Q: What does transition-state theory on r2SCAN+rVV10 give for the reaction [C2H3O2]* + HfCpCl3 → Cl* + [C2H3O2]Hf(C5H5)Cl2* (HfCpCl3 = trichloro(cyclopentadienyl)hafnium) at a full inhibitor layer of acetic acid (bound by AcOH + OH* → C2H3O2* + H2O; 6.7 per nm²), less one molecule per cell, on a-HfO2 with a surface OH coverage of 6.7 per nm² (1.19 nm² cell, gas at 10 Pa) (remark: not checked against measurements; an unconfirmed saddle; one patch of a glass that a learned potential made; other bonds change too; with estimated vibrations)?
A: The lg(A/s⁻¹) for the forward reaction of the adsorbed reactant, T = 250 °C is 13.1 and the decadic logarithm of the rate coefficient in s⁻¹ for reaction out of the adsorbed state at 250 °C is 1.0.

Task: estimate the transition-state theory on r2SCAN+rVV10 result for the reaction OMe* + RuO4 → RuO4(OMe)* (bound by one of its O in the place of that OMe) on (101) surface of α-cristobalite SiO2 at a coverage of 4.9 OCH3 nm⁻² (1.63 nm² cell, gas at 10 Pa) (remark: this method missed its lab check on sticking probabilities; with estimated vibrations).
Answer: lg(A/s⁻¹) for the forward reaction of the adsorbed reactant, T = 250 °C 11.0 and decadic logarithm of the rate coefficient in s⁻¹ for reaction out of the adsorbed state at 250 °C 0.2

Q: What does transition-state theory on r2SCAN+rVV10 give for the reaction MoCp2H2 → MoH(C5H5)2* + H* (MoCp2H2 = bis(cyclopentadienyl)dihydridomolybdenum) at a full inhibitor layer of butanethiol (bound by BuSH → C4H9S* + ½ H2; 6.1 per nm²) on pristine W(110) (1.48 nm² cell, gas at 10 Pa) (remark: not checked against measurements; from a constrained structure, not a true saddle; other bonds change too; the inhibitors move aside, over an unknown barrier; with estimated vibrations)?
A: The lg(A/s⁻¹) for the forward reaction of the adsorbed reactant, T = 250 °C is 12.2 and the decadic logarithm of the rate coefficient in s⁻¹ for reaction out of the adsorbed state at 250 °C is -55.2.

Task: estimate the transition-state theory on r2SCAN+rVV10 result for the reaction Ru(PhEt)(Et-chd) → Ru(PhEt)* + Et-chd* (Ru(PhEt)(Et-chd) = (1-ethyl-1,4-cyclohexadiene)(ethylbenzene)ruthenium) at a full inhibitor layer of butanethiol (bound by BuSH → C4H9S* + ½ H2; 6.1 per nm²) on pristine Cu(111) (1.48 nm² cell, gas at 10 Pa) (remark: not checked against measurements; a structure isn't fully relaxed; a surface atom is drawn up, over an unknown barrier; from a constrained structure, not a true saddle; its electronic state is in doubt; with estimated vibrations).
Answer: lg(A/s⁻¹) for the forward reaction of the adsorbed reactant, T = 250 °C 15.9 and decadic logarithm of the rate coefficient in s⁻¹ for reaction out of the adsorbed state at 250 °C -32.8

Task: estimate the transition-state theory on r2SCAN+rVV10 result for the reaction [C4H9S]* + Al(iBu)3 → iBu* + [C4H9S]Al(iBu)2 (Al(iBu)3 = triisobutylaluminium) at a full inhibitor layer of butanethiol (bound by BuSH → C4H9S* + ½ H2; 5.9 per nm²), less one molecule per cell, on pristine Mo(110) (1.54 nm² cell, gas at 10 Pa) (remark: not checked against measurements; a structure isn't fully relaxed; from a constrained structure, not a true saddle; with estimated vibrations).
Answer: lg(A/s⁻¹) for the forward reaction of the adsorbed reactant, T = 250 °C 11.9 and decadic logarithm of the rate coefficient in s⁻¹ for reaction out of the adsorbed state at 250 °C -26.3

Task: estimate the transition-state theory on r2SCAN+rVV10 result for the reaction [C8H17S]* + Ru(EtCp)2 → EtCp* + [C8H17S]Ru(EtCp) (Ru(EtCp)2 = bis(ethylcyclopentadienyl)ruthenium) at a full inhibitor layer of 1-octanethiol (bound by OctSH → C8H17S* + ½ H2; 5.6 per nm²) on clean (100) surface of TiN (1.78 nm² cell, gas at 10 Pa) (remark: not checked against measurements; from a constrained structure, not a true saddle; its electronic state is in doubt; with estimated vibrations).
Answer: lg(A/s⁻¹) for the forward reaction of the adsorbed reactant, T = 250 °C 13.5 and decadic logarithm of the rate coefficient in s⁻¹ for reaction out of the adsorbed state at 250 °C -111.1

Q: What does transition-state theory on r2SCAN+rVV10 give for the reaction Ru(tmm)(CO)3 → C7H5O3Ru* + H* (by C-H scission; Ru(tmm)(CO)3 = tricarbonyl(trimethylenemethane)ruthenium) at a full inhibitor layer of (dimethylamino)dimethyl(octyl)silane (bound by SiMe2(nOct)(NMe2) → SiC12H28N* + ½ H2; 1.9 per nm²) on bare Ru(0001) (1.57 nm² cell, gas at 10 Pa) (remark: not checked against measurements; an unconfirmed saddle; with estimated vibrations)?
A: The lg(A/s⁻¹) for the forward reaction of the adsorbed reactant, T = 250 °C is 12.5 and the decadic logarithm of the rate coefficient in s⁻¹ for reaction out of the adsorbed state at 250 °C is 5.2.